Calculated properties

compound, space group, functional, remark, total energy with respect to the Pna21 structure [meV atom⁻¹]
rhombohedral MgSiN2 (magnesium silicon nitride), No. 166, r2SCAN, doubtful: it includes the strain energy of another functional's geometry, 292.7
rhombohedral Sc2O3 (scandium oxide), No. 148, PBE, doubtful: it includes the strain energy of another functional's geometry, 4.66